With LAK on r²SCAN geometries, we obtain for a Ga atom (neighbours O at 1.83, 1.86 and 1.86 Å; nearest metal Zn at 2.88 Å; 1.87 Å from the defect) with the most spin in its sphere at an O vacancy (charge +1; the missing O was bonded to 1 In, 1 Ga and 2 Zn; nearest metals Ga at 1.9 Å, Zn at 2.0 Å, Zn at 2.3 Å, In at 2.5 Å and Zn at 3.0 Å) in a-InGaZnO₄ cooled at a rate of 3 × 10¹² K/s (remark: a learned potential made the glass; this form is never the stable one in HSE06) a net s spin on the atom (in its PAW sphere) of 0.071 electrons, a net p spin on the atom (in its PAW sphere) of 0.083 electrons and a net d spin on the atom (in its PAW sphere) of 0.012 electrons.